Simulation summary

gaseous Si2HCl5⁺ (doublet, cation of: pentachlorodisilane) was studied in ωB97X-D3(BJ), where its ZPE correction equals 0.508 eV, its lowest harmonic vibrational wavenumber equals 31 cm⁻¹ and its highest ν_harm equals 2302 cm⁻¹.